Computed values

formula, case, functional, remark, IR intensity per cell summed over both in-plane directions [km/mol]
α-cristobalite SiO2(101) surface with 4.9 single silanol groups per nm², "band of the torsion of OH bonded to Ge (mixed with the torsion of OH bonded to Si; the lower in wavenumber of 2 such; one mode per cell) at the reacting site after the step Ge-O-H* + Hf(NMe2)4 → Ge-O-Hf(NMe2)3* + HNMe2 (earlier: GeCl4 binds at O-H and loses Cl as HCl, then H2O replaces the grafted group's Cl with OH, releasing HCl (three times)), 1.6 nm² cell", PBEsol, "not checked against measurements; the product may have lower forms; less sure, as it couples to atoms that were held; rough, from few k-points", 25